{"compound": "CHOH adsorbed on Ru(0001) already carrying 2.9 CH2CHCH2 adsorbates per square nanometre", "system": "1.02 nm² of surface per periodic cell", "method": "r²SCAN+rVV10//rev-vdW-DF2", "remark": "the same calculation in rev-vdW-DF2 missed its lab check on clean surfaces; an adsorbed state may be short-lived", "formation energy (against CH4(g), H2O(g) and H2(g)) [eV]": 1.49, "change in adsorption energy from the clean surface (positive if weaker) [eV]": 0.29}
{"compound": "the transition state of the gas-phase protolysis Sn(CH3)2(NH2)2 + NH3 → Sn(CH3)(NH2)3 + CH4", "system": "singlet path", "method": "ωB97X-D3(BJ)", "Sn-C distance (breaking bond) [Å]": 2.60, "Sn-C Mayer bond order (breaking bond)": 0.49, "H-N distance (breaking bond) [Å]": 1.21, "H-N Mayer bond order (breaking bond)": 0.52, "Sn-N distance (forming bond) [Å]": 2.15, "Sn-N Mayer bond order (forming bond)": 0.60}
{"compound": "pristine cobalt (0001) substrate", "system": "surface Co atom (bonded to 9 Co, and to Cl of the adsorbate; 0.1 Å above the adsorbate-free surface's top heavy atom; one of 4 alike) beside intact adsorbed MoOCl4, adsorption density 1.19 nm⁻²", "method": "r²SCAN on r²SCAN+rVV10 geometries", "remark": "at best metastable, as a reacted form is lower", "Bader charge of Co (ground state) [e]": 0.10, "Bader charge of Co (with the core hole, counting its charge) [e]": -0.01, "local spin moment of Co (ground state) [μB]": 1.87, "local spin moment of Co (with the core hole) [μB]": 0.53}
{"compound": "InP(110)-supported Cu_4 cluster (bare support)", "system": "most stable configuration found, no reaction with the surface", "method": "DFT (PBEsol)", "remark": "the same calculation in r2SCAN+rVV10 missed its lab check; an atom lies within the surface; includes a change of depth between the clusters; rests on an intact structure that is metastable against reacting with the surface", "energy to split into adsorbed clusters of 2 and 2 atoms [eV]": 0.54}
{"compound": "wurtzite gallium(III) nitride", "system": "As substitutional on N paired with a Zn substitutional on Ga, charge 0, spin 1/2, about Cs symmetry, nucleus: Zn with 3 N at 1.96 Å and 1 As at 2.37 Å, part of the defect, 2.37 Å from the atom with the most spin", "method": "r²SCAN on HSE06 geometries", "remark": "the isotropic part lacks core polarization", "isotropic ⁶⁷Zn hyperfine coupling a [MHz]": -32.2, "axial ⁶⁷Zn hyperfine coupling b (A∥ = a + 2b) [MHz]": 12.1}
{"compound": "corundum (aluminium oxide)", "system": "Si substitutional on Al, spin-polarized, total moment 1 μB at charge state -2 and 0 μB at charge state -3", "method": "DD-r²SCAN + one-dimensional multiphonon theory with HSE06 coupling", "remark": "one vibration describes it poorly; such values missed their lab check badly, and real capture can be far faster", "direct multiphonon capture cross-section at 300 K (electron capture at charge -2) [cm²]": 3.8e-21}
{"compound": "the gas-phase dissociative electron attachment e⁻ + AsCl2(OiPr) → AsCl2 + OiPr⁻", "method": "CCSD(T)//ωB97X-D3(BJ)", "remark": "not checked against measurements", "thermochemical threshold energy at 0 K [eV]": 1.56}
{"compound": "rhombohedral LN (LiNbO3)", "space_group": "R3c", "system": "(10-11) slab, LiNbO3-type structure, 16.9 Å slab relaxed in a 1×1 surface cell, corrugated cut with the two sides interlocking by 0.60 Å, O-terminated on both faces", "method": "r2SCAN meta-GGA", "remark": "may depend on the slab's thickness; the slab may have begun to change phase, so it may depend on the thickness; may be a surface state", "depth of the highest filled level below the vacuum level (the lower of its 2 distinct values) [eV]": 6.81, "depth of the highest filled level below the vacuum level (the higher of its 2 distinct values) [eV]": 8.98}
{"compound": "GaAlAs2:Cd (P-4m2, [Cd] = 3.4×10²⁰ cm⁻³, 3.12% of Al sites)", "system": "ordered alloy, neutral dopants in a periodic supercell, undoped r2SCAN lattice parameters, without SOC", "method": "TASK on r²SCAN geometries", "remark": "not checked against measurements", "band velocity relative to the undoped band's (corrected for the array's band folding, at the Fermi surface)": 0.87, "spectral weight kept by the unfolded band (at the Fermi surface) [%]": 73, "share of the band on Cd (at the Fermi surface) [%]": 4.7, "share of the band on the replaced atom before doping (at the Fermi surface) [%]": 0.2}
{"compound": "crystalline AlAs (F-43m) containing 6.25 Si_Al impurities per hundred Al sites (1.4×10²¹ cm⁻³)", "system": "ordered neutral dopants, r2SCAN lattice parameters of the pristine host, site symmetry -43m", "method": "r2SCAN meta-GGA", "remark": "not checked against measurements", "mean nearest-neighbor distance of Si [Å]": 2.418, "displacement of Si from the lattice site [Å]": 0.00, "mean nearest-neighbor distance of the replaced atom in the undoped host [Å]": 2.459}
{"compound": "HfSiO4", "space_group": "I41/amd", "system": "Mn on Hf's site, charge -2, spin 5/2, about D2d symmetry, nucleus: Si with 4 O at 1.60 to 1.64 Å, 3.0 Å from the atom with the most spin, mean of 2 alike", "method": "r²SCAN on HSE06 geometries", "remark": "the isotropic part lacks core polarization", "isotropic ²⁹Si hyperfine coupling a [MHz]": 0.22, "axial ²⁹Si hyperfine coupling b (A∥ = a + 2b) [MHz]": -0.54}
{"compound": "amorphous form of Ga2O3", "system": "O atom (bonded to 3 Ga at 1.89 to 2.14 Å), quenched structure 5, no defects", "method": "r²SCAN with semicore states", "remark": "such values missed their lab check; a learned potential made the glass", "quadrupole coupling C_Q of ¹⁷O [MHz]": 4.87}
{"compound": "reaction Al(N(CH3)2)3I* → Al(N(CH3)2)3* + I* on Al/Cu-terminated θ-CuAl2(101)", "method": "harmonic transition-state theory on RPBE//rev-vdW-DF2", "log10 of the forward rate constant in s⁻¹ (200 °C)": 9.3, "log10 of the forward rate constant in s⁻¹ (300 °C)": 10.0, "log10 of the forward rate constant in s⁻¹ (400 °C)": 10.5, "log10 of the backward rate constant in s⁻¹ (300 °C, per site at unit coverages)": 1.9}
{"compound": "zinc-blende gallium(III) arsenide", "space_group": "F-43m", "system": "O substitutional on As paired with an interstitial H atom, charge +2, Cs symmetry, local vibrational mode: the highest of 5, mainly a stretch of O-H", "method": "RPBE at r²SCAN's lattice", "harmonic wavenumber (64-site cell, one k-point) [cm-1]": 3513}
{"compound": "the reaction TaCp2* → Ta(cyclo[CCHCHCHCH])(Cp)* + H* on N-terminated ε-TaN(10-11)", "method": "harmonic transition-state theory on rev-vdW-DF2", "remark": "this method missed its lab check on barriers; an adsorbate's ring lies on the surface, and has nearly left its metal; the barrier may be too low, as DFT didn't follow the whole path; the barrier may be far too high, as the path may not begin at the reactant's lowest pose", "log10 of the backward rate constant in s⁻¹ (300 °C, per site at unit coverages)": -2.0}
{"compound": "OH-terminated amorphous SiO2 (4.1 OH nm⁻²)", "system": "band of the antisymmetric C-H stretch of CH3 bonded to N (the higher in wavenumber of 2 such; 2 modes per cell) at the reacting site before the step O-H* + (O)2Hf(C5H5)(NMe2)* → (O)3Hf(C5H5)* + HNMe2 (earlier: HfCp(NMe2)3 binds at O-H and loses NMe2 as HNMe2, then the grafted group loses NMe2 as HNMe2 to another O-H), cell covering 1.5 square nanometres", "method": "DFT (PBEsol)", "remark": "not checked against measurements; one small patch, and a learned potential made the glass; rough, from few k-points", "infrared intensity (per cell, summed over both in-plane directions) [km/mol]": 46}
{"compound": "hexagonal molybdenum monocarbide (MoC)", "space_group": "P-6m2", "system": "Sn diffusion via vacancies, at a C lattice site with a paired C vacancy, rich limits bounded by the pure elements or by spontaneously forming vacancies, no competing compounds included", "method": "optB86b-vdW on r²SCAN geometries", "remark": "the same calculation in r2SCAN missed its lab check; an upper bound; diffusion in real samples may be far faster", "activation energy of diffusion with equilibrium vacancies (Mo-rich) [eV]": 4.11, "activation energy of diffusion with equilibrium vacancies (C-rich) [eV]": 4.56}
{"compound": "2H-WSe2:Si (P63/mmc, [Si] = 6.7×10²⁰ cm⁻³, 2.08% of Se sites)", "system": "layered bulk, periodic dopants (q = 0), undoped r2SCAN+rVV10 cell, w/o SOC", "method": "HSE06 on r²SCAN+rVV10 geometries", "remark": "not checked against measurements", "band velocity relative to the undoped band's (corrected for the array's band folding, valence band, at the level that one hole per dopant would reach)": 0.79, "spectral weight kept by the unfolded band (valence band, at the level that one hole per dopant would reach) [%]": 76, "share of the band on Si (valence band, at the level that one hole per dopant would reach) [%]": 1.2, "share of the band on the replaced atom before doping (valence band, at the level that one hole per dopant would reach) [%]": 0.5}
{"compound": "SiHI2/NiSi2(111) (Si termination, PF3 precoverage 1.7 nm⁻²)", "system": "1.15 nm² of surface per periodic cell", "method": "rev-vdW-DF2", "remark": "an adsorbed state may be short-lived", "shortest bond from adsorbate Si to surface Si [Å]": 2.34, "I-Si bond length within the adsorbate [Å]": 2.49, "Si-H bond length within the adsorbate [Å]": 1.50}
{"compound": "bare TiN(100) surface", "system": "C atom (bonded to 2 H, and to N and Ti of the surface) of intact adsorbed CH2, adsorption density 0.86 nm⁻²", "method": "PBEsol ΔSCF on r²SCAN+rVV10 geometries", "remark": "its lab check passed, but had no case like this", "core-level C 1s binding energy (from the Fermi level, calibrated to one measured line) [eV]": 284.81}
{"compound": "InGaZnO4 in a low-density amorphous state at 5.24 g/cm³", "system": "O atom (of a hydroxyl; neighbours Zn at 2.03 Å (which has 4 O), Zn at 2.08 Å (4 O), Zn at 2.10 Å (4 O); H at 0.966 Å; 0.97 Å from the defect) at interstitial H (charge +1; as a hydroxyl; nearest metals Zn at 2.7 Å, Zn at 2.7 Å, Zn at 2.7 Å, Zn at 3.5 Å and In at 3.8 Å), 1 eV broadening, energies calibrated against the measured ZnO peak", "method": "r²SCAN with half a core hole", "remark": "such values missed their lab check; a learned potential made the glass", "onset of the O K-edge absorption (where the cross-section reaches 0.25 Mb) [eV]": 534.07, "centroid of the O K-edge absorption (over 528 to 548 eV) [eV]": 540.11, "peak energy of the O K-edge absorption (1st of 2 peaks) [eV]": 536.9, "peak energy of the O K-edge absorption (2nd of 2 peaks) [eV]": 541.7}
{"compound": "baddeleyite (zirconium oxide)", "system": "Ga substitutional on Zr paired with a missing O atom, charge +2, spin 1/2, on the O site with 3 Zr at a mean 2.09 Å, about C1 symmetry, nucleus: O with 1 Ga at 1.97 Å and 2 Zr at 2.18 to 2.68 Å, with the most spin", "method": "r²SCAN on HSE06 geometries", "quadrupole coupling eQVzz/h of ¹⁷O [MHz]": -11.2, "net spin on the atom (in its Voronoi cell) [electrons]": 0.768}
{"compound": "F-terminated m-HfO2(-111) (18.3 F nm⁻²)", "system": "reaction Hf(CO)* + CO(g) → Hf(CO)2* at a top Hf atom (originally bonded to 6 F; already out on the surface, 6.3 Å from its lattice site), rebuilt surface, 1.31 nm² simulation cell", "method": "HSE06-D3(BJ)//r²SCAN+rVV10", "remark": "not checked against measurements; a state may be metastable; the surface has many rebuilt forms, and lower ones may exist; the surface is metastable, as it has a lower form", "reaction energy of the ligand's uptake [eV]": -0.34}
{"compound": "non-crystalline In–Ga–Zn oxide with [In]:[Ga]:[Zn] = 1:3:2", "system": "Ga atom (bonded to 4 O; 2.99 Å from the defect) at interstitial H (charge -1; as a hydroxyl; nearest metals Ga at 2.4 Å, Zn at 2.5 Å, In at 2.6 Å, Zn at 2.8 Å and Zn at 2.8 Å)", "method": "r2SCAN meta-GGA", "remark": "not checked against measurements; a learned potential made the glass; metals trap two of the electrons, and in HSE06 such forms are almost never as stable as charge +1; without the cell's charged background, about 0.2 eV higher per unit of positive charge; with the core hole its sign may differ", "initial-state Ga 1s binding-energy shift (relative to its element's mean in the defect-free film) [eV]": 0.33, "initial-state Ga 1s binding-energy shift (relative to the same atom without the defect) [eV]": 0.10}